Within LDA, sudovikovite (PtSe2) (+0.75% shear, axes [11-20] and [0001]) (remark: doubtful: it relaxed to a cell whose proportions differ from the given one's by over 8%) is found to have a near-Fermi-level density of states (DOS, window half-width ≈ 0.2 eV) of 0.276 states/eV per atom, a mean Fermi velocity ⟨vF⟩ of 4.734 10⁵ m/s, a ΔE vs. the undeformed cell of 0.171 meV/atom and a τ_shear of 0.371 GPa.
Within PBEsol, PdIr (space group P-6m2) is found to have a near-Fermi-level density of states (DOS, window half-width ≈ 0.2 eV) of 1.689 states/eV per atom, a mean Fermi velocity ⟨vF⟩ of 2.979 10⁵ m/s, a shear modulus (VRH average) of 87.53 GPa, a polycrystalline Young's modulus (Hill) of 238.8 GPa, a second-order elastic constant C11 of 461.2 GPa and a second-order elastic constant C12 of 230.9 GPa.
Within HSE06, Rh4GaAlSn2 (space group Pmmm) is found to have a near-Fermi-level density of states (DOS, window half-width ≈ 0.2 eV) of 0.260 states/eV per atom.
Al2RhRu2Ti (space group Cmmm) (+2.4% [010] uniaxial strain, lateral dimensions fixed) was studied in PBEsol, where its near-Fermi-level density of states (DOS, window half-width ≈ 0.2 eV) equals 0.422 states/eV per atom, its ΔE vs. the undeformed cell equals 8.680 meV/atom and its uniaxial normal stress (compression negative) equals 8.356 GPa.